Computed values

[B2GP-PLYP-D3(BJ)//ωB97X-D3(BJ)] gas-phase dissociative electron attachment e⁻ + PdMe2(PMe3) → PdMe2⁻ + PMe3 (remark: not checked against measurements): thermochemical threshold at 0 K = 0.89 eV
[r²SCAN] Rh(111)/bcc Ta(110) CSL heterointerface containing P, most stable site, one solute atom per 0.75 nm², matched at 6:5 surface cells, rotated by 19.5°, Ta strained by -0.4% and -2.4% (remark: an idealized interface, with no sites tried inside the Ta): shortest P-Rh distance from the solute = 2.30 angstrom, shortest P-Ta distance from the solute = 2.49 angstrom, Bader charge on the P solute atom = -0.22 e, Voronoi volume of the P solute = 12.6 Å^3
[r2SCAN+rVV10] FE Hf0.5Zr0.5O2(111) (Pca2_1) between (111)-oriented rhodium plates with no voltage across them, 6 cation planes thick, ordered alloy, fcc Rh strained to fit the film, abrupt single-domain model, polarization counted from cubic fluorite, with 1 O added for each outermost cation at its top interface, polarized toward the top interface, planes counted from the interface that the polarization points away from (remark: not checked against measurements): out-of-plane polar offset Δz(cation–anion) at cation plane 1 = 0.17 angstrom, out-of-plane polar offset Δz(cation–anion) at cation plane 2 = 0.21 angstrom, out-of-plane polar offset Δz(cation–anion) at cation plane 3 = 0.20 angstrom, out-of-plane polar offset Δz(cation–anion) at cation plane 4 = 0.20 angstrom, out-of-plane polar offset Δz(cation–anion) at cation plane 5 = 0.20 angstrom, out-of-plane polar offset Δz(cation–anion) at cation plane 6 = 0.21 angstrom
[r²SCAN] 4H-CSi, complex formed by chlorine substituting for carbon and scandium substituting for silicon, 4H polytype, charge -2, on the C site with 4 Si at 1.88 to 1.90 Å and the Si site with 4 C at 1.88 to 1.89 Å, atom: Sc with 3 C at 2.07 to 2.14 Å and 1 Cl at 2.31 Å, part of the defect: ground-state q_Bader(Sc) = 1.70 e
[RPBE//rev-vdW-DF2] reaction Ni(tmeda)Cl2* + Al* → Ni(tmeda)Cl* + AlCl* on Al-terminated NiAl(100), tmeda: tetramethylethylenediamine (remark: this method puts whole depositions too far uphill): reaction energy with each species adsorbed separately = -0.39 eV
[r²SCAN] amorphous In-Ga-Zn-O (In:Ga:Zn = 1:3:6), O atom (bonded to 1 In and 2 Ga; 3.00 Å from the defect) at an O vacancy with one H 2.9 Å away (charge -1; as H on metal; the missing O was bonded to 1 Ga and 2 Zn; the metals nearest to the vacant site are Ga at 1.5 Å, Zn at 1.7 Å, Zn at 1.8 Å, Zn at 2.7 Å and Ga at 3.3 Å) (remark: not checked against measurements; a learned potential made the glass; metals trap two of the electrons, and in HSE06 such forms are almost never as stable as charge +1; without the cell's charged background, about 0.2 eV higher per unit of positive charge; with the core hole its sign may differ): initial-state contribution to the O 1s binding energy shift from the average over O atoms in the defect-free film = 0.25 eV, initial-state O 1s core-level binding energy shift relative to the same atom in the defect-free structure = -0.30 eV
[r²SCAN] 2H-AlN, complex formed by magnesium substituting for aluminum and titanium substituting for aluminum, in its lowest form at each charge (remark: not checked against measurements): minimum principal component of the elastic dipole tensor, charge state -1, Fermi level at the valence band maximum (positive for expansion) = 1.6 eV, median eigenvalue of P_ij for q = -1 and E_F = E_v (positive = lattice expansion) = 18.4 eV, P_max(q = -1, E_F = E_VBM), largest eigenvalue of the elastic dipole tensor (positive = expansion) = 19.3 eV
[r2SCAN on HSE06 geometries] wurtzite GaN, complex formed by tin substituting for gallium and a nitrogen monovacancy, charge +1, spin 1/2, about C1 symmetry, nucleus: Ga with 3 N at 1.92 to 1.96 Å, with the most spin (remark: the isotropic part lacks core polarization; in a test radical the isotropic part was over 25% off the all-electron value): Fermi contact term for ⁶⁹Ga = 740 MHz, b(⁶⁹Ga) (axial hf term, A∥ = a + 2b) = 39.5 MHz
[HSE06] ferroelectric orthorhombic HfO2, tungsten substituting for hafnium, charge 0, spin 1, about C1 symmetry, nucleus: Hf with 7 O at 2.03 to 2.25 Å, 3.48 Å from the atom with the most spin (remark: hardly checked against measurements for such a metal; the electron may be partly the host's own; the isotropic part lacks core polarization): ¹⁷⁷Hf HFC principal value A_ii (lowest in magnitude) = 6.36 MHz, hafnium-177 hyperfine interaction tensor eigenvalue with the middle absolute value = 6.76 MHz, largest-magnitude principal value of the ¹⁷⁷Hf hyperfine tensor = 7.52 MHz
[ωB97M-V/C-PCM//B3LYP-D4] the aqueous cleavage of the Hf-O bond of HfF3-OHf(OH)3 (a cluster model of HfO2) by HF2⁻, 3 further explicit waters, etchant at 1 mol/L, a path on which the metal first binds the new group (remark: this method missed its lab check; the change with temperature is unreliable; the metal has fewer neighbors than in many solids, so may react far more easily than its film; the metal may hold too few waters; ωB97M-V's barriers on metals are below measured ones; forms with a further bridge, which can be much lower, were left out): log10 of the Eyring rate constant per bond (s⁻¹) at 80 °C and 1 M etchant = 4.3
[RPBE//rev-vdW-DF2] HCOO on Ir(111) with 2.9 preadsorbed CH2CHCH2 per nm², 1.03 nm² cell (remark: the same calculation in rev-vdW-DF2 missed its lab check on clean surfaces): E_f [H2O(g)/CH4(g)/H2(g) reference] = 2.46 eV, shift in adsorption energy vs. the clean surface (positive if weaker) = 0.43 eV
[PBEsol] amorphous InGaZnO4 slab bearing 6.9 OH per square nanometer of surface, band of the twist of SiH2 bonded to two O (mixed with the torsion of OH bonded to Si; one mode per cell) at the reacting site after the step O-SiH2(NEt2)* + H2O → O-SiH2(OH)* + HNEt2 (earlier: SiH2(NEt2)2 binds at O-H and loses NEt2 as HNEt2), 1.2 nm² cell (remark: not checked against measurements; one small patch, and a learned potential made the glass; the product may have lower forms; rough, from few k-points): per-cell infrared absorption intensity summed over x and y in the surface plane = 9.5 km/mol